Crystal; Case; Theory; Remark; Highest occupied level of the slab relative to the vacuum level before the reaction [eV]; Lowest unoccupied energy level of the starting slab with respect to vacuum [eV]; Post-reaction HOMO level of the slab relative to E_vac (any gaseous by-product removed) [eV]
H/Si(100)-(2×1) with one H at each end of every dimer; reaction Si-H* + AlMe3 → Si-Me* + AlHMe2 (ligand's swap with surface hydrogen), slab area 1.18 nm² per cell; r²SCAN+rVV10; its k-points omit Γ, so the gap may be too wide; -5.25; -3.56; -5.08